{"compound": "wurtzite GaN(0001) film sandwiched between N-terminated VN(111) electrodes under short-circuit conditions", "system": "8 cation planes thick, rock-salt VN strained to fit the film, abrupt single-domain model", "method": "r2SCAN+rVV10", "remark": "this method missed its lab check; an electrode reconstructed; sensitive to spin; includes any change in the interface's bonding", "ferroelectric modulation of the electron barrier height (polarisation away from minus towards the electrode) [eV]": -0.33, "effective screening length λ_eff [Å]": -0.011}
{"compound": "a shorted capacitor of polar (Pca21) ZrO2 (001) between W(110) electrodes", "system": "8 cation planes thick, bcc W strained to fit the film, abrupt single-domain model, polarization counted from cubic fluorite, with 1/2 N added for each outermost cation at its top interface, at the bottom electrode", "method": "r2SCAN+rVV10", "remark": "this method missed its lab check; includes any change in the interface's bonding", "ferroelectric modulation of the electron barrier height (polarisation away from minus towards the electrode) [eV]": -0.35, "effective screening length λ_eff [Å]": -0.028}
{"compound": "a shorted capacitor of polar (Pca21) Hf0.5Zr0.5O2 (001) on Ti-ended TiN(111) and under Ta-ended TaN(111)", "system": "8 cation planes thick, ordered alloy, rock-salt TiN and rock-salt TaN strained to fit the film, abrupt single-domain model, polarization counted from cubic fluorite, at the bottom electrode", "method": "LDA on r2SCAN+rVV10 geometries", "remark": "the same calculation in r2SCAN+rVV10 missed its lab check; an electrode reconstructed; includes any change in the interface's bonding", "ferroelectric modulation of the electron barrier height (polarisation away from minus towards the electrode) [eV]": 0.53}
{"compound": "ferroelectric o-phase (Pca21) Hf₀.₅Zr₀.₅O₂ (001) layer between two grounded Ti (0001) contacts", "system": "8 cation planes thick, ordered alloy, hcp Ti strained to fit the film, abrupt single-domain model, polarization counted from cubic fluorite", "method": "spin-polarized r2SCAN+rVV10 on geometries relaxed without spin", "remark": "the same calculation in r2SCAN+rVV10 missed its lab check; includes any change in the interface's bonding", "ferroelectric modulation of the electron barrier height (polarisation away from minus towards the electrode) [eV]": 0.49}
{"compound": "wurtzite Al₀.₆₇Sc₀.₃₃N(0001) film sandwiched between Ti-terminated TiN(111) electrodes under short-circuit conditions", "system": "8 cation planes thick, ordered alloy with zigzag chains of the rarer cation, rock-salt TiN strained to fit the film, abrupt single-domain model, with Nb in place of the metal of the electrode's first plane at its top interface, at the top electrode", "method": "r2SCAN+rVV10", "remark": "this method missed its lab check; the electrode is strained by up to 5.6%; includes any change in the interface's bonding", "ferroelectric modulation of the electron barrier height (polarisation away from minus towards the electrode) [eV]": -0.90, "effective screening length λ_eff [Å]": -0.035}
{"compound": "wurtzite Al₀.₆₇Sc₀.₃₃N(0001) film sandwiched between two Mo(110) electrodes under short-circuit boundary conditions", "system": "8 cation planes thick, ordered alloy with zigzag chains of the rarer cation, bcc Mo strained to fit the film, abrupt single-domain model, with Al in place of all the outermost cations at its top interface, at the top electrode", "method": "LDA on r2SCAN+rVV10 geometries", "remark": "the same calculation in r2SCAN+rVV10 missed its lab check; includes any change in the interface's bonding", "ferroelectric modulation of the electron barrier height (polarisation away from minus towards the electrode) [eV]": -0.33}
{"compound": "ferroelectric o-phase (Pca21) Hf₀.₅Zr₀.₅O₂ (001) layer between two grounded W (110) contacts", "system": "8 cation planes thick, ordered alloy, bcc W strained to fit the film, abrupt single-domain model, polarization counted from cubic fluorite, with Pt in place of the metal of the electrode's first plane at its top interface, at the bottom electrode", "method": "r2SCAN+rVV10", "remark": "this method missed its lab check; an electrode reconstructed; includes any change in the interface's bonding", "ferroelectric modulation of the electron barrier height (polarisation away from minus towards the electrode) [eV]": -0.32, "effective screening length λ_eff [Å]": -0.023}
{"compound": "zero-bias junction of FE Hf₀.₅Zr₀.₅O₂(001) (Pca2_1) with Ti-terminated TiN(111) on both sides", "system": "8 cation planes thick, ordered alloy, rock-salt TiN strained to fit the film, abrupt single-domain model, polarization counted from cubic fluorite, with W in place of all the outermost cations and 1 O added for each outermost cation at its top interface, at the bottom electrode", "method": "LDA on r2SCAN+rVV10 geometries", "remark": "the same calculation in r2SCAN+rVV10 missed its lab check; sensitive to spin; includes any change in the interface's bonding", "ferroelectric modulation of the electron barrier height (polarisation away from minus towards the electrode) [eV]": 0.61}
{"compound": "a shorted capacitor of polar (Pca21) ZrO2 (001) between Mo(110) electrodes", "system": "8 cation planes thick, bcc Mo strained to fit the film, abrupt single-domain model, polarization counted from cubic fluorite, with 1 O removed for each outermost cation at its top interface, at the top electrode", "method": "TASK on r2SCAN+rVV10 geometries", "remark": "the same calculation in r2SCAN+rVV10 missed its lab check; includes any change in the interface's bonding", "ferroelectric modulation of the electron barrier height (polarisation away from minus towards the electrode) [eV]": 0.93}
{"compound": "Ru(0001)/w-Al₀.₆₇Sc₀.₃₃N(0001)/Ru(0001) junction in short circuit", "system": "8 cation planes thick, ordered alloy with zigzag chains of the rarer cation, hcp Ru strained to fit the film, abrupt single-domain model, with 1/3 N added for each outermost cation at its top interface, at the bottom electrode", "method": "RPBE on r2SCAN+rVV10 geometries", "remark": "the same calculation in r2SCAN+rVV10 missed its lab check; includes any change in the interface's bonding", "ferroelectric modulation of the electron barrier height (polarisation away from minus towards the electrode) [eV]": -0.28}
{"compound": "wurtzite Zn₀.₆₇Mg₀.₃₃O(0001) film sandwiched between Ni-terminated NiAl(001) electrodes under short-circuit conditions", "system": "8 cation planes thick, ordered alloy with zigzag chains of the rarer cation, CsCl-type NiAl strained to fit the film, abrupt single-domain model", "method": "PBEsol on r2SCAN+rVV10 geometries", "remark": "the same calculation in r2SCAN+rVV10 missed its lab check; a band edge is near the Fermi level in r2SCAN+rVV10, so carriers may spill into the film; includes any change in the interface's bonding", "ferroelectric modulation of the electron barrier height (polarisation away from minus towards the electrode) [eV]": -0.40}
{"compound": "a shorted capacitor of polar (Pca21) Hf0.5Zr0.5O2 (111) between Pt(111) electrodes", "system": "6 cation planes thick, ordered alloy, fcc Pt strained to fit the film, abrupt single-domain model, polarization counted from cubic fluorite, with 1/2 O added and 1/2 H added for each outermost cation at its top interface, at the top electrode", "method": "r2SCAN+rVV10", "remark": "this method missed its lab check; an electrode reconstructed; includes any change in the interface's bonding", "ferroelectric modulation of the electron barrier height (polarisation away from minus towards the electrode) [eV]": 0.16, "effective screening length λ_eff [Å]": 0.024}
{"compound": "metal-ferroelectric-metal stack of (001)-oriented P4mm PbTiO₃ and Pt(001) electrodes at zero bias", "system": "17 cation planes thick, ending in PbO, fcc Pt strained to fit the film, abrupt single-domain model, with Ba in place of all the outermost cations at its top interface, at the top electrode", "method": "LDA on r2SCAN+rVV10 geometries", "remark": "the same calculation in r2SCAN+rVV10 missed its lab check; carriers spilled into the film in r2SCAN+rVV10, so barriers and fields reflect a pinned band edge, not the interface; includes any change in the interface's bonding", "ferroelectric modulation of the electron barrier height (polarisation away from minus towards the electrode) [eV]": 1.41}
{"compound": "ferroelectric o-phase (Pca21) Hf₀.₅Zr₀.₅O₂ (001) layer between two grounded Ag (110) contacts", "system": "8 cation planes thick, ordered alloy, fcc Ag strained to fit the film, abrupt single-domain model, polarization counted from cubic fluorite", "method": "TASK on r2SCAN+rVV10 geometries", "remark": "the same calculation in r2SCAN+rVV10 missed its lab check; the electrode is strained by up to 6.8%; an electrode reconstructed; includes any change in the interface's bonding", "ferroelectric modulation of the electron barrier height (polarisation away from minus towards the electrode) [eV]": 0.51}
{"compound": "ferroelectric o-phase (Pca21) Hf₀.₅Zr₀.₅O₂ (111) layer between two grounded Ru (0001) contacts", "system": "6 cation planes thick, ordered alloy, hcp Ru strained to fit the film, abrupt single-domain model, polarization counted from cubic fluorite, with Sn in place of all the outermost cations at its top interface, at the bottom electrode", "method": "PBEsol with a finer k-mesh on r2SCAN+rVV10 geometries", "remark": "the same calculation in r2SCAN+rVV10 missed its lab check; includes any change in the interface's bonding", "ferroelectric modulation of the electron barrier height (polarisation away from minus towards the electrode) [eV]": -0.24}
{"compound": "a shorted capacitor of tetragonal (P4mm) PbZr0.5Ti0.5O3 (001) between Au(001) electrodes", "system": "16 cation planes thick, ending in (Zr,Ti)O2 below and PbO above, ordered alloy, fcc Au strained to fit the film, abrupt single-domain model, at the top electrode", "method": "PBEsol on r2SCAN+rVV10 geometries", "remark": "the same calculation in r2SCAN+rVV10 missed its lab check; sensitive to the k-mesh; includes any change in the interface's bonding", "ferroelectric modulation of the electron barrier height (polarisation away from minus towards the electrode) [eV]": 1.33}